How well do first-principles methods describe Ta3Ir (Pm-3n)?

Band gap. Calculations give 0.00 eV with MS2, 0.00 eV with HSE06, 0.00 eV with vdW-DF-C09, 0.00 eV with r2SCAN, 0.00 eV with LDA, 0.00 eV with PBEsol, 0.00 eV with r²SCAN-L, 0.00 eV with TPSS, 0.00 eV with OFR2, 0.00 eV with BEEF-vdW, 0.00 eV with HISS+SOC, 0.00 eV with WC, 0.00 eV with optB88-vdW and 0.00 eV with PBE. In the lab it is 0 eV (A15, a metal, no gap).